formula & symmetry & case & method & remark & result \\
\hline
Cu2GeTeSe2 & Imm2 & (011) surface & r2SCAN & - & surface energy σ 0.4 J/m2 \\
YTi₄N₅ & No. 143 & - & r2SCAN & - & ρ_calc 5.40 g/cm³; energy above the lowest-energy combination of other phases 98 meV atom⁻¹; crystal binding energy relative to isolated atoms 6.53 eV/atom; total DOS at the Fermi energy 0.35 per eV per atom \\
BaBeO2 & Cmce & - & HSE06 & - & theoretical smallest direct gap 5.66 eV \\
AgZn₂InSe₄ & No. 82 & light: sun, lifetime: 1, gap: own, bands: semilocal, shift: 0.58 & a device simulation on DFT inputs & with an input set by hand & PCE under solar illumination 17.6 %; Voc under sunlight 0.72 V; short-circuit current per unit incident power under solar illumination 322 mA/W; fill factor under solar illumination 76 % \\
Zn₄BeO₅ & No. 9 & - & r2SCAN & - & ρ_calc 5.49 g/cm³; energy above the lowest-energy combination of other phases 31 meV atom⁻¹; crystal binding energy relative to isolated atoms 4.26 eV/atom \\
CuCoScF₇ & No. 2 & - & r2SCAN+U & - & formation enthalpy -2.9 eV/atom \\
LiNiPd₂ & No. 123 & - & r2SCAN & - & formation enthalpy -0.2 eV/atom \\
V₇Mn₅C₄ & No. 123 & - & PBEsol & - & theoretical energy band gap 0.0 eV \\
TiTe & P4/nmm & - & r2SCAN & - & G 29 GPa; Young's modulus (Y) 69 GPa \\
MgSi₂Se₅ & No. 4 & - & r2SCAN+rVV10 & - & formation enthalpy -0.7 eV/atom \\
Sn5C & P-3m1 & - & r2SCAN & - & cell volume per atom 33 Å³ per atom \\
CuMgZnInSe4 & I-4 & (110) surface & r2SCAN+rVV10 & - & surface energy σ 0.6 J/m2 \\
V₃Te₂Se & No. 63 & - & r2SCAN+rVV10 & - & cell volume per atom 21 Å³ per atom \\
lithium iron(II) arsenate & No. 20 & - & r2SCAN+U & - & ρ_calc 3.57 g/cm³; energy above the lowest-energy combination of other phases 44 meV atom⁻¹ \\
Sc₂Ge₅ & No. 74 & - & r2SCAN & - & formation enthalpy -0.4 eV/atom \\
NbPdZn₂ & No. 129 & - & r2SCAN & - & total magnetic moment per atom 0.0 μ_B/atom \\
SrIr2O5 & P-1 & - & r2SCAN+rVV10 & - & cell volume per atom 14 Å³ per atom \\
CaY₄Co₄RuC₅ & No. 84 & - & r2SCAN & - & maximum magnetic moment on an individual atom 1.49 μB; μ_0M_s 0.00 T; abs((N_↑ − N_↓)/(N_↑ + N_↓)) at EF 0.00 %; energetic preference for ferromagnetism over the lowest-lying alternative ordering -47 meV per magnetic atom \\
Li₅Fe₄CoAs₅ & No. 85 & - & r2SCAN & - & theoretical smallest direct gap 0.22 eV; theoretical band gap with SOC 0.06 eV \\
Heusler Co2TiSn & Fm-3m & double counting: fixed, bands: pbesol, kelvin: 600 & PBEsol+DMFT at 600 K with a fixed double counting & - & DMFT magnetic-ion character of the band-edge states (lesser of the two edge values, 0 if there is no gap or a broad band defines it) 0.00 % \\
ZrPt₃Si & No. 129 & - & r2SCAN & - & ρ_calc 14.32 g/cm³; crystal binding energy relative to isolated atoms 6.34 eV/atom; total DOS at the Fermi energy 0.421 per eV per atom \\
AgPtAuO₂ & No. 10 & - & r2SCAN & - & formation enthalpy -0.2 eV/atom \\
Cr₃Nb₂WO₁₂ & No. 109 & - & r2SCAN+U & - & total magnetic moment per atom 0.6 μ_B/atom \\
Sb4As2Te3 & P-1 & - & r2SCAN+rVV10 & - & formation enthalpy -0.1 eV/atom \\